Simulation summary

Ta3Nb2Al6 in Cmmm / r2SCAN meta-GGA / density: 8.157 g/cm³ / mean distance to the nearest neighbour: 2.654 Å / lattice constant a: 4.436 Å / lattice constant b: 28.53 Å / lattice constant c: 2.865 Å / mean distance from the Nb site to its 13 nearest neighbours: 2.923 Å
Pb3Zn4S3Te4 in R3m / r2SCAN meta-GGA / density: 5.791 g/cm³ / mean distance to the nearest neighbour: 2.635 Å / lattice constant a: 4.128 Å / lattice constant c: 86.86 Å / mean distance from the Pb site to its 4 nearest neighbours: 3.075 Å
LaRu12B6 in R-3m / DFT (PBEsol) / density: 10.07 g/cm³ / mean distance to the nearest neighbour: 2.238 Å / lattice constant a: 10.01 Å / lattice constant c: 8.078 Å / mean distance from the Ru site to its first shell of neighbours: 2.224 Å
wurtzite MgS in P63mc, started as wurtzite / r2SCAN meta-GGA / density: 2.073 g/cm³ / mean distance to the nearest neighbour: 2.446 Å / lattice constant a: 4.022 Å / lattice constant c: 6.446 Å / shortest distance from Mg to another atom: 2.446 Å; vs lab value: MgS (Fm-3m): density 2.68 g/cm³ (pycnometry)
LaAlSe3 in Pm-3m / r2SCAN meta-GGA / density: 5.626 g/cm³ / mean distance to the nearest neighbour: 2.662 Å / lattice constant a: 4.917 Å / mean distance from the Se site to its 2 nearest neighbours: 2.459 Å
Sr2Zr2N5 in P4/mmm / r2SCAN meta-GGA / density: 4.803 g/cm³ / mean distance to the nearest neighbour: 2.253 Å / lattice constant a: 4.095 Å / lattice constant c: 8.819 Å / mean distance from the Sr site to its first shell of neighbours: 3.155 Å
HgAsSb in P4/nmm / DFT (PBEsol) / density: 9.056 g/cm³ / mean distance to the nearest neighbour: 2.793 Å / lattice constant a: 4.108 Å / lattice constant c: 8.636 Å / mean distance from the As site to its 6 nearest neighbours: 2.872 Å
ordered Sr0.5Ca0.5PbTe2 in Cmmm / HSE06 hybrid DFT / density: 6.273 g/cm³ / mean distance to the nearest neighbour: 3.237 Å
CrFe2AuN in P4/mmm / DFT (PBEsol) / density: 11.02 g/cm³ / mean distance to the nearest neighbour: 2.073 Å / lattice constant a: 3.853 Å / lattice constant c: 3.804 Å / mean distance from the Fe site to its 2 nearest neighbours: 1.926 Å
Pb2GeI6 in R-3m / rVV10 / density: 5.682 g/cm³ / mean distance to the nearest neighbour: 3.209 Å / lattice constant a: 4.486 Å / lattice constant c: 62.80 Å / mean distance from the I site to its 3 nearest neighbours: 3.209 Å
C24Cl16N2 in P2_1/c / r²SCAN+D3(BJ) / density: 1.982 g/cm³ / mean distance to the nearest neighbour: 1.505 Å / lattice constant a: 17.82 Å / lattice constant b: 7.459 Å / lattice constant c: 11.17 Å / β of the conventional cell: 94.42 °
NbSn2PtTe8 in P2/m / r²SCAN+D3(BJ) / density: 7.182 g/cm³ / mean distance to the nearest neighbour: 2.776 Å / lattice constant a: 6.093 Å / lattice constant b: 8.085 Å / lattice constant c: 7.258 Å / β of the conventional cell: 90.43 °
Cu2Bi2TiO4SeS in Cmcm / r2SCAN meta-GGA / density: 7.854 g/cm³ / mean distance to the nearest neighbour: 2.197 Å / lattice constant a: 5.269 Å / lattice constant b: 23.42 Å / lattice constant c: 5.264 Å / mean distance from the Ti site to its 8 nearest neighbours: 2.237 Å
BaPbTa2S6 in P4/mmm / r2SCAN meta-GGA / density: 6.600 g/cm³ / mean distance to the nearest neighbour: 2.612 Å / lattice constant a: 4.843 Å / lattice constant c: 9.644 Å / mean distance from the S site to its 2 nearest neighbours: 2.418 Å
Pd5SnGa in P4/mmm / r2SCAN meta-GGA / density: 10.54 g/cm³ / mean distance to the nearest neighbour: 2.603 Å / lattice constant a: 4.064 Å / lattice constant c: 6.871 Å / mean distance from the Ga site to its 8 nearest neighbours: 2.520 Å
WNb in Cmm2 / r2SCAN meta-GGA / density: 13.67 g/cm³ / mean distance to the nearest neighbour: 2.769 Å / lattice constant a: 3.220 Å / lattice constant b: 4.554 Å / lattice constant c: 18.34 Å / mean distance from the Nb site to its 8 nearest neighbours: 2.808 Å
PdTe5 in C2/m / DFT (PBEsol) / density: 7.494 g/cm³ / mean distance to the nearest neighbour: 2.856 Å / lattice constant a: 7.378 Å / lattice constant b: 4.105 Å / lattice constant c: 10.89 Å / β of the conventional cell: 91.52 °
CoSn4 in Ccce / DFT (PBEsol) / density: 8.201 g/cm³ / mean distance to the nearest neighbour: 2.654 Å / lattice constant a: 6.182 Å / lattice constant b: 11.45 Å / lattice constant c: 6.110 Å / mean distance from the Co site to its 8 nearest neighbours: 2.662 Å
MgMnCl6 in P312 / DFT (PBEsol) / density: 2.959 g/cm³ / mean distance to the nearest neighbour: 2.292 Å / lattice constant a: 5.882 Å / lattice constant c: 5.467 Å / mean distance from the Cl site to its 2 nearest neighbours: 2.390 Å
SnAsO4 in I-4m2 / r2SCAN meta-GGA / density: 5.552 g/cm³ / mean distance to the nearest neighbour: 1.995 Å / lattice constant a: 3.941 Å / lattice constant c: 9.923 Å / mean distance from the As site to its 6 nearest neighbours: 1.995 Å
Cr2HfTaC2N2 in C2/m / r2SCAN meta-GGA / density: 10.35 g/cm³ / mean distance to the nearest neighbour: 2.145 Å / lattice constant a: 9.905 Å / lattice constant b: 3.129 Å / lattice constant c: 10.85 Å / β of the conventional cell: 100.5 °
Cs5CoSO2 in P4/mmm / DFT (PBEsol) / density: 4.276 g/cm³ / mean distance to the nearest neighbour: 2.609 Å / lattice constant a: 5.761 Å / lattice constant c: 9.214 Å / mean distance from the S site to its 12 nearest neighbours: 3.869 Å
CFN in I4mm / r²SCAN+D3(BJ) (remark: doubtful) / density: 1.562 g/cm³ / lattice constant a: 4.230 Å / lattice constant c: 5.348 Å
ordered Cd0.125Hg0.875S0.75Se0.25 in P3m1 / r2SCAN meta-GGA / density: 7.192 g/cm³ / mean distance to the nearest neighbour: 2.579 Å / lattice constant a: 4.238 Å / lattice constant c: 27.71 Å / mean distance from the Hg site to its 4 nearest neighbours: 2.602 Å
Hf3Pd4Si4 in Immm / r2SCAN meta-GGA / density: 10.22 g/cm³ / mean distance to the nearest neighbour: 2.516 Å / lattice constant a: 3.964 Å / lattice constant b: 6.755 Å / lattice constant c: 13.03 Å / mean distance from the Hf site to its first shell of neighbours: 2.907 Å
AuGaS2 in I-42d / HSE06 hybrid DFT / density: 6.473 g/cm³ / lattice constant a: 5.647 Å / mean distance from the Au site to its 4 nearest neighbours: 2.512 Å
C2H4Se2 in Pna2_1 / rVV10 / density: 2.582 g/cm³ / mean distance to the nearest neighbour: 1.342 Å / lattice constant a: 12.79 Å / lattice constant b: 4.037 Å / lattice constant c: 9.269 Å / mean distance from the Se site to its first shell of neighbours: 1.661 Å
LaPtAl2 in Cmcm / DFT (PBEsol) / density: 7.604 g/cm³ / mean distance to the nearest neighbour: 2.692 Å / lattice constant a: 4.269 Å / lattice constant b: 18.20 Å / lattice constant c: 4.363 Å / mean distance from the Al site to its first shell of neighbours: 2.555 Å
Hf4Zn2Cd5 in P2/m / r2SCAN meta-GGA / density: 10.71 g/cm³ / mean distance to the nearest neighbour: 2.796 Å / lattice constant a: 7.450 Å / lattice constant b: 3.063 Å / lattice constant c: 9.581 Å / β of the conventional cell: 93.58 °
Ca2AlSbO6 in Fm-3m / DFT (PBEsol) / density: 4.805 g/cm³ / mean distance to the nearest neighbour: 2.050 Å / lattice constant a: 7.658 Å / mean distance from the Ca site to its 12 nearest neighbours: 2.708 Å
γ-bismuth stannate, -2% isotropic strain within the (110) plane / HSE06 hybrid DFT / density: 8.738 g/cm³ / mean distance to the nearest neighbour: 2.104 Å / shortest distance from Bi to its first shell of neighbours: 2.272 Å / longest distance from Bi to its first shell of neighbours: 2.609 Å / strain normal to the (110) plane: 1.853 %
YAl2CNO in R-3m / r2SCAN meta-GGA / density: 4.192 g/cm³ / mean distance to the nearest neighbour: 1.992 Å / lattice constant a: 3.352 Å / lattice constant c: 45.16 Å / mean distance from the Y site to its 6 nearest neighbours: 2.380 Å